Simulation summary

1. hexagonal Co3Zn (P-6m2, no. 187): LDA density of states N(E) averaged over approximately EF ± 0.2 eV 1.047 states/eV per atom, average band velocity magnitude at EF 2.467 10⁵ m/s, electron spin polarization in an energy window around EF -45.53 %, largest local magnetic moment (spin contribution) 1.478 μ_B
2. orthorhombic LaGe (Pnma, no. 62), Ga incorporated on the Ge sublattice (Ga(Ge)), with 12.5% gallium: r2SCAN+SOC density of states N(E) averaged over approximately EF ± 0.4 eV 0.750 states/eV per atom
3. tetragonal VCoNi2 (P4/mmm, no. 123): LDA (remark: doubtful: the average over energy may be far from the value at the Fermi level itself, and can even change the other way) density of states N(E) averaged over approximately EF ± 0.4 eV 1.098 states/eV per atom
4. monoclinic W3MoSe6Te2 (Cm, no. 8), I incorporated on the Te sublattice (I(Te)), site fraction 1/4: HSE06 calculated largest eigenvalue gap in the neighborhood of the Fermi level 1.234 eV, calculated HOMO-LUMO gap 0.000 eV
5. B2 VRu (Pm-3m, no. 221), Hf incorporated on the vanadium sublattice (Hf(V)), site fraction 1/16: r2SCAN density of states N(E) averaged over approximately EF ± 0.4 eV 1.467 states/eV per atom
6. β-Nb2C (P-31m, no. 162): WC density of states N(E) averaged over approximately EF ± 0.4 eV 0.510 states/eV per atom
7. Ba2AuInO4 (P4/mmm), neutral Ba vacancy, 32-atom cell, from the pure elements: r2SCAN+rVV10 formation enthalpy 7.91 eV
8. monoclinic CaYO2Cl (C2/m, no. 12): r2SCAN average volume per atom 18.9 A^3/atom
9. cubic Ba2IrZnO6 (Fm-3m, no. 225): SevenNet-l3i5+D3(BJ) (machine-learned potential) (remark: not the ground state) compression modulus 128 GPa
10. tetragonal Sc5IrZn4 (P4/mmm, no. 123), (110)-oriented surface, 9.3 Å thick: PBEsol surface energy per unit area 1.47 J/m²
11. Rb2AgAuH6 (I4/mmm), neutral Ag vacancy, 40-atom cell: LDA total magnetic moment per cell 1.003 μ_B, largest local magnetic moment (spin contribution) 0.121 μ_B
12. tetragonal perovskite PbVO3, N incorporated on the O sublattice (N(O)) (1-fold site), with 16.7% nitrogen: r2SCAN (remark: doubtful) c-axis length 4.674 Å, average distance from the dopant atom to the nearest neighboring atom 1.630 Å
13. tetragonal Ti2MoAu (P4/mmm, no. 123): HSE06 (remark: doubtful: it includes the strain energy of another functional's geometry) formation energy per atom -0.34 eV per atom
14. orthorhombic Ti5Sn (Cmmm, no. 65): r2SCAN density of states N(E) averaged over approximately EF ± 0.2 eV 1.064 states/eV per atom
15. monoclinic In2AlP3 (P2_1, no. 4), neutral In vacancy (V(In)) (site 1 of 2), 24 atoms per supercell: BEEF-vdW (remark: doubtful: the moment doesn't fit the electron count, so bands are partly filled on this k-mesh) total magnetic moment per cell 0.815 μ_B, largest local magnetic moment (spin contribution) 0.247 μ_B
16. PdZn3 (I4/mmm), (100) surface, 7.4 Å film: PET-OMat-S (machine-learned potential) surface energy per unit area 1.13 J/m²